DFT results

- PtCd2O4 (Cmmm): BEEF-vdW bulk modulus B 98 GPa
- Bi2ZnNi9 (P4/mmm): SevenNet-0 (machine-learned potential) bulk modulus B 142 GPa
- Hf2O (P-3m1): vdW-DF-cx bulk modulus B 189 GPa
- BaSrHgP2 (Cmc21): SevenNet-l3i5 (machine-learned potential) bulk modulus B 39 GPa